Boltzmann equation in r²SCAN, with As's mass set to 50.9 predicts that NaMg4(AsO4)3 (I-42d) (temperature: 300, mass of: As, mass: 50.9) has a directionally averaged κL at 300 K from the r2SCAN phonon BTE with one element's mass altered of 6.07 W/m·K, a maximum directional κL at 300 K from the r2SCAN phonon Boltzmann transport equation with one element's mass modified of 6.80 W/m·K, a r2SCAN BTE phonon thermal conductivity κph in the direction of poorest heat conduction at 300 K, with one element assigned a different mass of 4.60 W/m·K, a r2SCAN-BTE phonon thermal conductivity anisotropy factor (highest/lowest direction) at 300 K after changing the atomic mass of one element of 1.48, a direction-averaged κL at 300 K without isotope scattering (r2SCAN phonon BTE, modified atomic mass for one element) of 6.08 W/m·K and a mean relative phonon linewidth at 300 K (BTE, r2SCAN, one element's mass changed) of 1.4 %.
Boltzmann equation in r²SCAN, with Au's mass set to 63.5 gives rhombohedral YAuO2 (R-3m) (temperature: 300, grain: 20, mass of: Au, mass: 63.5) a directionally averaged κL at 300 K from the r2SCAN phonon BTE with one element's mass altered of 5.50 W/m·K, a maximum directional κL at 300 K from the r2SCAN phonon Boltzmann transport equation with one element's mass modified of 5.95 W/m·K, a r2SCAN BTE phonon thermal conductivity κph in the direction of poorest heat conduction at 300 K, with one element assigned a different mass of 4.60 W/m·K, a r2SCAN-BTE phonon thermal conductivity anisotropy factor (highest/lowest direction) at 300 K after changing the atomic mass of one element of 1.29, a direction-averaged κL at 300 K without isotope scattering (r2SCAN phonon BTE, modified atomic mass for one element) of 5.50 W/m·K and a mean relative phonon linewidth at 300 K (BTE, r2SCAN, one element's mass changed) of 6.2 %.
Boltzmann equation in r²SCAN+rVV10, with Se's mass set to 32.1 gives monoclinic ZrSeS2 (Pm) (temperature: 300, mass of: Se, mass: 32.1) a directionally averaged κL at 300 K from the r2SCAN phonon BTE with one element's mass altered of 4.26 W/m·K, a maximum directional κL at 300 K from the r2SCAN phonon Boltzmann transport equation with one element's mass modified of 7.80 W/m·K, a r2SCAN BTE phonon thermal conductivity κph in the direction of poorest heat conduction at 300 K, with one element assigned a different mass of 0.58 W/m·K, a r2SCAN-BTE phonon thermal conductivity anisotropy factor (highest/lowest direction) at 300 K after changing the atomic mass of one element of 13.35, a direction-averaged κL at 300 K without isotope scattering (r2SCAN phonon BTE, modified atomic mass for one element) of 4.32 W/m·K and a mean relative phonon linewidth at 300 K (BTE, r2SCAN, one element's mass changed) of 2.3 %.
Boltzmann equation in r²SCAN, with Be's mass set to 24.3 gives cubic BeRh2O4 (Fd-3m) (temperature: 300, grain: 20, mass of: Be, mass: 24.3) a directionally averaged κL at 300 K from the r2SCAN phonon BTE with one element's mass altered of 33.96 W/m·K, a maximum directional κL at 300 K from the r2SCAN phonon Boltzmann transport equation with one element's mass modified of 33.96 W/m·K, a r2SCAN BTE phonon thermal conductivity κph in the direction of poorest heat conduction at 300 K, with one element assigned a different mass of 33.96 W/m·K, a r2SCAN-BTE phonon thermal conductivity anisotropy factor (highest/lowest direction) at 300 K after changing the atomic mass of one element of 1.00, a direction-averaged κL at 300 K without isotope scattering (r2SCAN phonon BTE, modified atomic mass for one element) of 33.99 W/m·K and a mean relative phonon linewidth at 300 K (BTE, r2SCAN, one element's mass changed) of 1.0 %.
Boltzmann equation in r²SCAN, with Cd's mass set to 65.4 gives half-Heusler LiCdAs (F-43m) (temperature: 300, grain: 50, mass of: Cd, mass: 65.4) a directionally averaged κL at 300 K from the r2SCAN phonon BTE with one element's mass altered of 7.53 W/m·K, a maximum directional κL at 300 K from the r2SCAN phonon Boltzmann transport equation with one element's mass modified of 7.53 W/m·K, a r2SCAN BTE phonon thermal conductivity κph in the direction of poorest heat conduction at 300 K, with one element assigned a different mass of 7.53 W/m·K, a r2SCAN-BTE phonon thermal conductivity anisotropy factor (highest/lowest direction) at 300 K after changing the atomic mass of one element of 1.00, a direction-averaged κL at 300 K without isotope scattering (r2SCAN phonon BTE, modified atomic mass for one element) of 7.60 W/m·K and a mean relative phonon linewidth at 300 K (BTE, r2SCAN, one element's mass changed) of 2.7 %.
Boltzmann equation in r²SCAN, with Ge's mass set to 195.1 predicts that cubic pyrochlore Y2Ge2O7 (temperature: 300, grain: 20, mass of: Ge, mass: 195.1) has a directionally averaged κL at 300 K from the r2SCAN phonon BTE with one element's mass altered of 7.68 W/m·K, a maximum directional κL at 300 K from the r2SCAN phonon Boltzmann transport equation with one element's mass modified of 7.68 W/m·K, a r2SCAN BTE phonon thermal conductivity κph in the direction of poorest heat conduction at 300 K, with one element assigned a different mass of 7.68 W/m·K, a r2SCAN-BTE phonon thermal conductivity anisotropy factor (highest/lowest direction) at 300 K after changing the atomic mass of one element of 1.00, a direction-averaged κL at 300 K without isotope scattering (r2SCAN phonon BTE, modified atomic mass for one element) of 7.79 W/m·K and a mean relative phonon linewidth at 300 K (BTE, r2SCAN, one element's mass changed) of 2.1 %.
Boltzmann equation in r²SCAN, with Zr's mass set to 300 gives hexagonal Zr2N2Se (P63/mmc) (temperature: 300, mass of: Zr, mass: 300.0) a directionally averaged κL at 300 K from the r2SCAN phonon BTE with one element's mass altered of 13.24 W/m·K, a maximum directional κL at 300 K from the r2SCAN phonon Boltzmann transport equation with one element's mass modified of 16.02 W/m·K, a r2SCAN BTE phonon thermal conductivity κph in the direction of poorest heat conduction at 300 K, with one element assigned a different mass of 7.67 W/m·K, a r2SCAN-BTE phonon thermal conductivity anisotropy factor (highest/lowest direction) at 300 K after changing the atomic mass of one element of 2.09, a direction-averaged κL at 300 K without isotope scattering (r2SCAN phonon BTE, modified atomic mass for one element) of 14.53 W/m·K and a mean relative phonon linewidth at 300 K (BTE, r2SCAN, one element's mass changed) of 0.7 %.
Boltzmann equation in r²SCAN, with Ga's mass set to 27 predicts that rhombohedral LaGaO3 (R-3c) (temperature: 300, grain: 20, mass of: Ga, mass: 27.0) has a directionally averaged κL at 300 K from the r2SCAN phonon BTE with one element's mass altered of 4.49 W/m·K, a maximum directional κL at 300 K from the r2SCAN phonon Boltzmann transport equation with one element's mass modified of 5.39 W/m·K, a r2SCAN BTE phonon thermal conductivity κph in the direction of poorest heat conduction at 300 K, with one element assigned a different mass of 4.04 W/m·K, a r2SCAN-BTE phonon thermal conductivity anisotropy factor (highest/lowest direction) at 300 K after changing the atomic mass of one element of 1.33, a direction-averaged κL at 300 K without isotope scattering (r2SCAN phonon BTE, modified atomic mass for one element) of 4.51 W/m·K and a mean relative phonon linewidth at 300 K (BTE, r2SCAN, one element's mass changed) of 3.8 %.